First-principles data

compound; space group; case; method; remark; m_e* [m_e]
BeY3PS4; P-43m; -; PBE; -; 1.10
AlNO4; P3121; -; r2SCAN; -; 0.57
ordered AgCl0.6Br0.4; Immm; -; PBE; -; 0.23
W3MoS2Se6; Pm; [010] axis strained uniaxially by +3%; optB88-vdW; -; 0.61
Al8Te2Se3S3; Cm; -; PBEsol+D3(BJ); -; 0.45
scandium indium oxide ScInO3; I4/mcm; -; PBEsol; -; 1.59
HfPtS2Se2; Pm; -; LDA (VWN); -; 0.50
Pb2HfZrO6; P4/mmm; -; LDA; doubtful; 0.26
Al4TeSe2S; P3m1; -; PBE+D3(BJ); -; 0.46
HfSiO4 (hafnium orthosilicate); Ima2; [100] axis strained uniaxially by +1%; r2SCAN; -; 0.79
Na2Li3F5; I4/mmm; -3% biaxial strain in the (001) plane; PBE; -; 0.76
ordered CdS0.8Se0.2; R3m; -; PBE+D3; -; 0.11
GeS2 (germanium(IV) sulfide); P3221; -; LDA; -; 0.50
ordered Sn0.5Si0.5O2; P21; -; PBE; -; 0.59
ZrSn2S3Se3; Cm; -; LDA; doubtful: the gap is so narrow that the bands may be inverted; 0.69
TiSi2O6; C222; -1.5% biaxial strain in the (100) plane; optB88-vdW; doubtful: the cell isn't fully relaxed; 2.88
lead titanium tin oxide Pb2TiSnO6; I4mm; -; r2SCAN; -; 0.73
yttrium lutetium tantalum oxide YLuTa2O8; C2; -1.2% equibiaxial strain in (001); mBJ; -; 2.06
scandium gallium aluminum selenide Sc2GaAlSe6; R3; -; PBEsol; -; 0.53
ordered Zr0.5Ti0.5O2; I-4m2; [001] axis strained uniaxially by +1.5%; PBE; -; 0.81
PbSnO3 (lead metastannate); Pm-3m; same cell size and shape as PbTiO3; AM05; doubtful; 0.27
PbO (lead monoxide); -; 2D form, biaxially strained in plane by +1%; GLLB-SC; -; 0.42
GeCrTe3; -; 2D form, biaxially strained in plane by +1.2%; LDA; -; 0.71
magnesium indium aluminum oxide MgInAlO4; R3m; -; PBEsol; -; 0.30
Mg4AsCl5; P-62m; -; vdW-DF-cx; -; 0.31
Y6ScInN8; C2/m; +2.25% uniaxial strain along [001]; PBE; -; 0.26
BaSrTi2O6; Pmm2; +2.25% uniaxial strain along [100], other dimensions held; vdW-DF-cx; -; 0.59
GaSbO4; P3121; -; LDA; -; 0.39
cadmium beryllium nitride CdBe2N2; P-3m1; -; LDA; -; 0.24
ordered Cd0.5Zn0.5Te; P-4m2; -; PBE+D3(BJ); -; 0.07
ordered Cd0.5Zn0.5F2; -; 2D form, uniaxial Δa/a_0 = +3.6% at fixed transverse dimensions, with a the shortest lattice vector; PBE+SOC; -; 0.55
zirconium titanium oxide ZrTi2O6; C2; +1.5% equibiaxial strain in (100); LDA; -; 1.12